DFT results

Crystal	Space group	Case	Method	Result
Co₃Ga	Fm3̄m	(111) face, top layer a half layer of Ga, then Co	r2SCAN meta-GGA	direction-averaged surface stress (tensile positive) 2.7 N/m
WNiP	P6̄2m	(101̄0) face, top layer a half layer of WNiP, then Ni	r2SCAN meta-GGA	work function 4.40 eV
La₃Cu₃Sb₄	I4̄3d	Te_Sb center, under the most favorable growth conditions for the defect	r2SCAN with HSE06 band edges	formation energy at the VBM for charge state +1 0.27 eV; formation energy at the VBM for charge state 0 0.80 eV
BaCa₂MgSi₂O₈	P3̄	V_Ca center	r2SCAN with HSE06 band edges	0–0 transition energy for electron capture starting from charge state -1 4.93 eV; relaxation energy for electron capture in charge state -1 1.58 eV; average phonon energy for electron capture in charge state -1 68 meV; configuration-coordinate crossing-point barrier for electron capture by the -1 charge state 1.78 eV; emission maximum assuming radiative electron capture by a center of charge -1 3.35 eV; emission FWHM at 300 K for electron capture in charge state -1 0.83 eV